Computed values

Calculations on corundum-type V2O3 (R-3c, no. 167) (+1% biaxial strain in the (11-20) plane) with DFT-LDA yield a density of states within about 0.2 eV of the Fermi level of 0.626 states/eV per atom, a spin polarisation near the Fermi level of -10.01 % and a largest spin moment on one atom of 0.823 μB. Experiment gives unstrained V2O3 (R-3c) an ordered moment of 1.2 μB (for V).
Calculations on SiBr4 (I-43m) (at 0.5 GPa) with TASK yield a mean electron mass of 1.64 m_e.